HSE06//r2SCAN+rVV10 run on initially bare GaN(10-10), after replacing 2 N by 3 O at 4.1 places per nm², 0.99 nm² cell finished: E_HOMO of the slab's top half (vs. vacuum level) = -7.56 eV, E_LUMO − E_vac for the upper half of the slab = -4.77 eV
r2SCAN+rVV10 run on initially clean amorphous Al₂O₃ with 9.9 O atoms per nm² replaced by S, 1.11 nm² cell (remark: a rebuilt layer, which a real surface needn't reach; one patch of a glass that a learned potential made; the slab may be too thin) finished: E_HOMO of the slab's top half (vs. vacuum level) = -6.97 eV, E_LUMO − E_vac for the upper half of the slab = -4.67 eV
HSE06//r2SCAN+rVV10 run on HCl-adsorbed GaAs(110) (surface density 8.9 HCl nm⁻², no preadsorbed species), 1.35 nm² cell (remark: a rebuilt layer, which a real surface needn't reach; r2SCAN+rVV10 missed its lab check on level shifts) finished: E_HOMO of the slab's top half (vs. vacuum level) = -5.77 eV, E_LUMO − E_vac for the upper half of the slab = -3.72 eV
HSE06//r2SCAN+rVV10 run on initially bare rutile TiO2(110), after replacing 1.7 O per nm² by S, 1.15 nm² cell (remark: sensitive to the slab's thickness) finished: E_HOMO of the slab's top half (vs. vacuum level) = -8.01 eV, E_LUMO − E_vac for the upper half of the slab = -5.00 eV
HSE06//r2SCAN+rVV10 run on initially bare hexagonal La2O3(0001), after adsorbing 5.8 HCl per nm², 1.20 nm² cell (remark: a rebuilt layer, which a real surface needn't reach) finished: E_HOMO of the slab's top half (vs. vacuum level) = -7.51 eV, E_LUMO − E_vac for the upper half of the slab = -2.38 eV
HSE06//r2SCAN+rVV10 run on initially bare 4H-SiC(112̄0) after adsorption of 18.6 Cl per nm², 1.07 nm² cell (remark: a rebuilt layer, which a real surface needn't reach; r2SCAN+rVV10 missed its lab check on level shifts) finished: E_HOMO of the slab's top half (vs. vacuum level) = -5.50 eV, E_LUMO − E_vac for the upper half of the slab = -3.90 eV
r2SCAN+rVV10 run on AlN(0001) with OH (θ = 0.75) and H₂O (θ = 0.25) coadsorbed on separate surface Al atoms, 1.00 nm² cell (remark: the polar slab has an unscreened field) finished: E_HOMO of the slab's top half (vs. vacuum level) = -6.90 eV, E_LUMO − E_vac for the upper half of the slab = -1.67 eV
r2SCAN+rVV10 run on initially bare β-Si3N4(10-10), after adsorbing 3.0 HBr per nm², 1.32 nm² cell (remark: a rebuilt layer, which a real surface needn't reach) finished: E_HOMO of the slab's top half (vs. vacuum level) = -5.80 eV, E_LUMO − E_vac for the upper half of the slab = -2.36 eV
r2SCAN+rVV10 run on clean InP(110) surface after uptake of 5.4 Br atoms/nm², 1.47 nm² cell (remark: a rebuilt layer, which a real surface needn't reach; this method missed its lab check on level shifts) finished: E_HOMO of the slab's top half (vs. vacuum level) = -6.73 eV, E_LUMO − E_vac for the upper half of the slab = -5.28 eV
HSE06//r2SCAN+rVV10 run on SrO-terminated tetragonal SrTiO₃(001), hydroxylated and reconstructed, with bridging OH (two Sr each) and lattice OH, plus 3.3 adsorbed HF per nm², 1.21 nm² cell finished: E_HOMO of the slab's top half (vs. vacuum level) = -6.16 eV, E_LUMO − E_vac for the upper half of the slab = -2.44 eV
HSE06//r2SCAN+rVV10 run on HCl-adsorbed Cu₂O(111) (surface density 4.8 HCl nm⁻², no preadsorbed species), 1.24 nm² cell (remark: a rebuilt layer, which a real surface needn't reach) finished: E_HOMO of the slab's top half (vs. vacuum level) = -6.87 eV, E_LUMO − E_vac for the upper half of the slab = -4.70 eV
HSE06//r2SCAN+rVV10 run on hydroxylated bixbyite Y2O3(111), with 3.1 bridging OH per nm², after replacing 1.0 OH per nm² by Br, 1.94 nm² cell finished: E_HOMO of the slab's top half (vs. vacuum level) = -6.58 eV, E_LUMO − E_vac for the upper half of the slab = -1.46 eV